Relaxed structures from a DFT study of an uncharged 180° domain wall in an SnS-type monolayer of SiTe

They can include metastable forms, forms that only their symmetry keeps from distorting, and reference structures, such as a clean host or a free molecule. Many lattices were held, and may come from another functional.

A free-standing sheet (12 Si and 12 Te atoms), relaxed in r2SCAN+rVV10:
24
Lattice="4.3243 0 0 0 24.4283 0 0 0 17" pbc="T T F"
Te 0.197 0 7.035
Te 0.243 4.067 7.047
Te 0.243 8.148 7.047
Te 0.197 12.214 7.035
Te 0.15 16.281 7.047
Te 0.15 20.362 7.047
Si 2.494 2.043 7.361
Si 2.616 6.107 7.35
Si 2.494 10.171 7.361
Si 2.224 14.257 7.361
Si 2.102 18.321 7.35
Si 2.224 22.385 7.361
Si 0.197 0 9.634
Si 0.419 4.078 9.647
Si 0.419 8.136 9.647
Si 0.197 12.214 9.634
Si 4.299 16.292 9.647
Si 4.299 20.35 9.647
Te 2.385 2.03 9.96
Te 2.417 6.107 9.951
Te 2.385 10.184 9.96
Te 2.332 14.244 9.96
Te 2.3 18.321 9.951
Te 2.332 22.398 9.96

A free-standing sheet (12 Si and 12 Te atoms), relaxed in r2SCAN+rVV10:
24
Lattice="4.3243 0 0 0 24.4283 0 0 0 17" pbc="T T F"
Te 0.02 0 7.068
Te 0.02 4.071 7.068
Te 0.02 8.143 7.068
Te 0.02 12.214 7.068
Te 0.02 16.286 7.068
Te 0.02 20.357 7.068
Si 2.535 2.036 7.328
Si 2.535 6.107 7.328
Si 2.535 10.178 7.328
Si 2.535 14.25 7.328
Si 2.535 18.321 7.328
Si 2.535 22.393 7.328
Si 0.373 0 9.672
Si 0.373 4.071 9.672
Si 0.373 8.143 9.672
Si 0.373 12.214 9.672
Si 0.373 16.286 9.672
Si 0.373 20.357 9.672
Te 2.182 2.036 9.932
Te 2.182 6.107 9.932
Te 2.182 10.178 9.932
Te 2.182 14.25 9.932
Te 2.182 18.321 9.932
Te 2.182 22.393 9.932

A free-standing sheet (12 Si and 12 Te atoms), relaxed in r2SCAN+rVV10:
24
Lattice="4.3243 0 0 0 24.4283 0 0 0 17" pbc="T T F"
Te 0.176 0.002 7.036
Te 0.23 4.066 7.044
Te 0.253 8.146 7.048
Te 0.217 12.216 7.036
Te 0.163 16.28 7.044
Te 0.14 20.36 7.048
Si 2.442 2.045 7.365
Si 2.606 6.114 7.351
Si 2.536 10.174 7.356
Si 2.276 14.259 7.365
Si 2.111 18.328 7.351
Si 2.181 22.388 7.356
Si 0.374 4.076 9.644
Si 0.444 8.136 9.649
Si 0.279 12.205 9.635
Si 0.019 16.29 9.644
Si 4.273 20.35 9.649
Si 0.114 24.419 9.635
Te 2.379 2.034 9.964
Te 2.415 6.104 9.952
Te 2.392 10.184 9.956
Te 2.338 14.248 9.964
Te 2.302 18.318 9.952
Te 2.325 22.398 9.956

A free-standing sheet (20 Si and 20 Te atoms), relaxed in r2SCAN+rVV10:
40
Lattice="4.3243 0 0 0 40.7138 0 0 0 17" pbc="T T F"
Te 0.197 0 7.019
Te 0.197 20.357 7.019
Te 0.287 4.07 7.053
Te 0.343 8.145 7.062
Te 0.343 12.212 7.062
Te 0.287 16.287 7.053
Te 0.106 24.426 7.053
Te 0.05 28.502 7.062
Te 0.05 32.569 7.062
Te 0.106 36.644 7.053
Si 2.784 6.128 7.345
Si 2.829 10.178 7.342
Si 2.784 14.229 7.345
Si 1.933 26.485 7.345
Si 1.888 30.535 7.342
Si 1.933 34.586 7.345
Si 2.574 2.06 7.363
Si 2.574 18.297 7.363
Si 2.143 22.417 7.363
Si 2.143 38.653 7.363
Si 0.197 0 9.613
Si 0.197 20.357 9.613
Si 0.547 4.095 9.651
Si 0.658 8.151 9.664
Si 0.658 12.206 9.664
Si 0.547 16.262 9.651
Si 4.17 24.452 9.651
Si 4.059 28.508 9.664
Si 4.059 32.562 9.664
Si 4.17 36.619 9.651
Te 2.486 6.106 9.945
Te 2.51 10.178 9.945
Te 2.486 14.251 9.945
Te 2.231 26.463 9.945
Te 2.208 30.535 9.945
Te 2.231 34.607 9.945
Te 2.406 2.027 9.958
Te 2.406 18.33 9.958
Te 2.312 22.384 9.958
Te 2.312 38.687 9.958

A free-standing sheet (20 Si and 20 Te atoms), relaxed in r2SCAN+rVV10:
40
Lattice="4.3243 0 0 0 40.7138 0 0 0 17" pbc="T T F"
Te 0.02 0 7.068
Te 0.02 4.071 7.068
Te 0.02 8.143 7.068
Te 0.02 12.214 7.068
Te 0.02 16.286 7.068
Te 0.02 20.357 7.068
Te 0.02 24.428 7.068
Te 0.02 28.5 7.068
Te 0.02 32.571 7.068
Te 0.02 36.642 7.068
Si 2.535 2.036 7.329
Si 2.535 6.107 7.329
Si 2.535 10.178 7.329
Si 2.535 14.25 7.329
Si 2.535 18.321 7.329
Si 2.535 22.393 7.329
Si 2.535 26.464 7.329
Si 2.535 30.535 7.329
Si 2.535 34.607 7.329
Si 2.535 38.678 7.329
Si 0.373 0 9.671
Si 0.373 4.071 9.671
Si 0.373 8.143 9.671
Si 0.373 12.214 9.671
Si 0.373 16.286 9.671
Si 0.373 20.357 9.671
Si 0.373 24.428 9.671
Si 0.373 28.5 9.671
Si 0.373 32.571 9.671
Si 0.373 36.642 9.671
Te 2.182 2.036 9.932
Te 2.182 6.107 9.932
Te 2.182 10.178 9.932
Te 2.182 14.25 9.932
Te 2.182 18.321 9.932
Te 2.182 22.393 9.932
Te 2.182 26.464 9.932
Te 2.182 30.535 9.932
Te 2.182 34.607 9.932
Te 2.182 38.678 9.932

A free-standing sheet (20 Si and 20 Te atoms), relaxed in r2SCAN+rVV10:
40
Lattice="4.3243 0 0 0 40.7138 0 0 0 17" pbc="T T F"
Te 0.171 0.006 7.028
Te 0.264 4.065 7.05
Te 0.222 20.363 7.028
Te 0.129 24.422 7.05
Te 0.337 8.144 7.058
Te 0.347 12.213 7.059
Te 0.307 16.288 7.053
Te 0.056 28.501 7.058
Te 0.046 32.57 7.059
Te 0.086 36.644 7.053
Si 2.756 6.13 7.347
Si 2.829 10.182 7.339
Si 2.806 14.236 7.34
Si 1.962 26.487 7.347
Si 1.889 30.539 7.339
Si 1.911 34.593 7.34
Si 2.481 2.053 7.378
Si 2.647 18.298 7.352
Si 2.237 22.41 7.378
Si 2.07 38.655 7.352
Si 0.485 4.094 9.648
Si 0.319 20.34 9.622
Si 4.232 24.451 9.648
Si 0.075 40.697 9.622
Si 0.644 8.156 9.66
Si 0.667 12.21 9.661
Si 0.594 16.263 9.653
Si 4.073 28.513 9.66
Si 4.051 32.567 9.661
Si 4.124 36.62 9.653
Te 2.469 6.105 9.947
Te 2.509 10.179 9.941
Te 2.499 14.248 9.942
Te 2.248 26.462 9.947
Te 2.208 30.536 9.941
Te 2.218 34.605 9.942
Te 2.384 2.03 9.972
Te 2.426 18.328 9.95
Te 2.333 22.387 9.972
Te 2.291 38.684 9.95

A free-standing sheet (12 Si and 12 Te atoms), relaxed in PBEsol:
24
Lattice="4.1541 0 0 0 24.3957 0 0 0 17" pbc="T T F"
Te 0.077 0 7.041
Te 0.077 4.066 7.041
Te 0.077 8.132 7.041
Te 0.077 12.198 7.041
Te 0.077 16.264 7.041
Te 0.077 20.33 7.041
Si 2.378 2.033 7.355
Si 2.378 6.099 7.355
Si 2.378 10.165 7.355
Si 2.378 14.231 7.355
Si 2.378 18.297 7.355
Si 2.378 22.363 7.355
Si 0.301 0 9.645
Si 0.301 4.066 9.645
Si 0.301 8.132 9.645
Si 0.301 12.198 9.645
Si 0.301 16.264 9.645
Si 0.301 20.33 9.645
Te 2.154 2.033 9.959
Te 2.154 6.099 9.959
Te 2.154 10.165 9.959
Te 2.154 14.231 9.959
Te 2.154 18.297 9.959
Te 2.154 22.363 9.959

A free-standing sheet (12 Si and 12 Te atoms), relaxed in PBEsol:
24
Lattice="4.1541 0 0 0 24.3957 0 0 0 17" pbc="T T F"
Te 0.189 0 7.03
Te 0.188 4.066 7.03
Te 0.189 8.132 7.03
Te 0.189 12.198 7.03
Te 0.189 16.264 7.03
Te 0.189 20.33 7.03
Si 2.266 2.033 7.366
Si 2.266 6.099 7.365
Si 2.265 10.165 7.365
Si 2.266 14.231 7.366
Si 2.265 18.297 7.365
Si 2.267 22.362 7.365
Si 0.189 0 9.634
Si 0.188 4.066 9.635
Si 0.189 8.132 9.635
Si 0.189 12.198 9.634
Si 0.19 16.264 9.635
Si 0.188 20.33 9.635
Te 2.266 2.033 9.97
Te 2.266 6.099 9.97
Te 2.266 10.165 9.97
Te 2.266 14.231 9.97
Te 2.266 18.297 9.97
Te 2.266 22.363 9.97

A free-standing sheet (20 Si and 20 Te atoms), relaxed in PBEsol:
40
Lattice="4.1541 0 0 0 40.6595 0 0 0 17" pbc="T T F"
Te 0.076 0 7.043
Te 0.076 4.066 7.043
Te 0.076 8.132 7.043
Te 0.076 12.198 7.043
Te 0.076 16.264 7.043
Te 0.076 20.33 7.043
Te 0.076 24.396 7.043
Te 0.076 28.462 7.043
Te 0.076 32.528 7.043
Te 0.076 36.594 7.043
Si 2.379 2.033 7.356
Si 2.379 6.099 7.356
Si 2.379 10.165 7.356
Si 2.379 14.231 7.356
Si 2.379 18.297 7.356
Si 2.379 22.363 7.356
Si 2.379 26.429 7.356
Si 2.379 30.495 7.356
Si 2.379 34.561 7.356
Si 2.379 38.627 7.356
Si 0.302 0 9.644
Si 0.302 4.066 9.644
Si 0.302 8.132 9.644
Si 0.302 12.198 9.644
Si 0.302 16.264 9.644
Si 0.302 20.33 9.644
Si 0.302 24.396 9.644
Si 0.302 28.462 9.644
Si 0.302 32.528 9.644
Si 0.302 36.594 9.644
Te 2.153 2.033 9.957
Te 2.153 6.099 9.957
Te 2.153 10.165 9.957
Te 2.153 14.231 9.957
Te 2.153 18.297 9.957
Te 2.153 22.363 9.957
Te 2.153 26.429 9.957
Te 2.153 30.495 9.957
Te 2.153 34.561 9.957
Te 2.153 38.627 9.957

A free-standing sheet (20 Si and 20 Te atoms), relaxed in PBEsol:
40
Lattice="4.1541 0 0 0 40.6595 0 0 0 17" pbc="T T F"
Te 0.188 0 7.033
Te 0.192 4.066 7.033
Te 0.193 8.132 7.033
Te 0.195 12.197 7.033
Te 0.193 16.264 7.034
Te 0.19 20.33 7.033
Te 0.186 24.396 7.033
Te 0.184 28.462 7.033
Te 0.183 32.527 7.033
Te 0.184 36.593 7.034
Si 2.269 2.033 7.371
Si 2.279 6.099 7.371
Si 2.284 10.165 7.371
Si 2.282 14.231 7.372
Si 2.277 18.296 7.371
Si 2.263 22.362 7.371
Si 2.253 26.428 7.371
Si 2.248 30.495 7.371
Si 2.25 34.561 7.372
Si 2.255 38.626 7.371
Si 0.186 0 9.629
Si 0.2 4.066 9.629
Si 0.205 8.132 9.628
Si 0.207 12.198 9.629
Si 0.202 16.264 9.629
Si 0.192 20.33 9.629
Si 0.178 24.396 9.629
Si 0.173 28.461 9.628
Si 0.171 32.528 9.629
Si 0.176 36.594 9.629
Te 2.267 2.033 9.967
Te 2.27 6.099 9.966
Te 2.272 10.165 9.967
Te 2.271 14.231 9.967
Te 2.269 18.296 9.967
Te 2.265 22.363 9.967
Te 2.261 26.429 9.966
Te 2.26 30.495 9.967
Te 2.261 34.56 9.967
Te 2.263 38.626 9.967

A free-standing sheet (12 Si and 12 Te atoms), relaxed in LDA:
24
Lattice="4.1306 0 0 0 24.2827 0 0 0 17" pbc="T T F"
Te 0.078 0 7.048
Te 0.078 4.047 7.048
Te 0.078 8.094 7.048
Te 0.078 12.141 7.048
Te 0.078 16.188 7.048
Te 0.078 20.236 7.048
Si 2.363 2.024 7.353
Si 2.363 6.071 7.353
Si 2.363 10.118 7.353
Si 2.363 14.165 7.353
Si 2.363 18.212 7.353
Si 2.363 22.259 7.353
Si 0.297 0 9.647
Si 0.297 4.047 9.647
Si 0.297 8.094 9.647
Si 0.297 12.141 9.647
Si 0.297 16.188 9.647
Si 0.297 20.236 9.647
Te 2.143 2.024 9.952
Te 2.143 6.071 9.952
Te 2.143 10.118 9.952
Te 2.143 14.165 9.952
Te 2.143 18.212 9.952
Te 2.143 22.259 9.952

A free-standing sheet (12 Si and 12 Te atoms), relaxed in LDA:
24
Lattice="4.1306 0 0 0 24.2827 0 0 0 17" pbc="T T F"
Te 0.188 0 7.037
Te 0.187 4.047 7.038
Te 0.188 8.094 7.038
Te 0.187 12.141 7.037
Te 0.188 16.188 7.038
Te 0.188 20.236 7.038
Si 2.253 2.024 7.364
Si 2.253 6.071 7.364
Si 2.252 10.118 7.364
Si 2.253 14.165 7.364
Si 2.253 18.212 7.364
Si 2.254 22.259 7.364
Si 0.188 0 9.636
Si 0.187 4.047 9.636
Si 0.188 8.094 9.636
Si 0.188 12.141 9.636
Si 0.188 16.189 9.636
Si 0.187 20.236 9.636
Te 2.253 2.023 9.963
Te 2.253 6.071 9.962
Te 2.253 10.118 9.962
Te 2.253 14.165 9.963
Te 2.253 18.212 9.962
Te 2.253 22.259 9.962

A free-standing sheet (20 Si and 20 Te atoms), relaxed in LDA:
40
Lattice="4.1306 0 0 0 40.4712 0 0 0 17" pbc="T T F"
Te 0.077 0 7.05
Te 0.077 4.047 7.05
Te 0.077 8.094 7.05
Te 0.077 12.141 7.05
Te 0.077 16.188 7.05
Te 0.077 20.236 7.05
Te 0.077 24.283 7.05
Te 0.077 28.33 7.05
Te 0.077 32.377 7.05
Te 0.077 36.424 7.05
Si 2.364 2.024 7.355
Si 2.364 6.071 7.355
Si 2.364 10.118 7.355
Si 2.364 14.165 7.355
Si 2.364 18.212 7.355
Si 2.364 22.259 7.355
Si 2.364 26.306 7.355
Si 2.364 30.353 7.355
Si 2.364 34.401 7.355
Si 2.364 38.448 7.355
Si 0.298 0 9.645
Si 0.298 4.047 9.645
Si 0.298 8.094 9.645
Si 0.298 12.141 9.645
Si 0.298 16.188 9.645
Si 0.298 20.236 9.645
Si 0.298 24.283 9.645
Si 0.298 28.33 9.645
Si 0.298 32.377 9.645
Si 0.298 36.424 9.645
Te 2.142 2.024 9.95
Te 2.142 6.071 9.95
Te 2.142 10.118 9.95
Te 2.142 14.165 9.95
Te 2.142 18.212 9.95
Te 2.142 22.259 9.95
Te 2.142 26.306 9.95
Te 2.142 30.353 9.95
Te 2.142 34.401 9.95
Te 2.142 38.448 9.95

A free-standing sheet (20 Si and 20 Te atoms), relaxed in LDA:
40
Lattice="4.1306 0 0 0 40.4712 0 0 0 17" pbc="T T F"
Te 0.187 0 7.041
Te 0.19 4.047 7.041
Te 0.19 8.094 7.04
Te 0.191 12.141 7.041
Te 0.191 16.188 7.041
Te 0.188 20.236 7.041
Te 0.186 24.283 7.041
Te 0.185 28.33 7.04
Te 0.184 32.377 7.041
Te 0.185 36.424 7.041
Si 2.255 2.023 7.37
Si 2.26 6.07 7.369
Si 2.264 10.118 7.37
Si 2.262 14.165 7.37
Si 2.26 18.212 7.37
Si 2.251 22.259 7.37
Si 2.246 26.306 7.369
Si 2.242 30.353 7.37
Si 2.244 34.401 7.37
Si 2.246 38.447 7.37
Si 0.186 0 9.63
Si 0.195 4.047 9.63
Si 0.197 8.094 9.63
Si 0.198 12.141 9.63
Si 0.195 16.189 9.631
Si 0.19 20.236 9.63
Si 0.181 24.283 9.63
Si 0.179 28.33 9.63
Si 0.177 32.377 9.63
Si 0.18 36.425 9.631
Te 2.254 2.024 9.959
Te 2.256 6.071 9.959
Te 2.257 10.118 9.959
Te 2.256 14.165 9.96
Te 2.255 18.212 9.959
Te 2.252 22.259 9.959
Te 2.25 26.307 9.959
Te 2.249 30.354 9.959
Te 2.25 34.4 9.96
Te 2.251 38.447 9.959
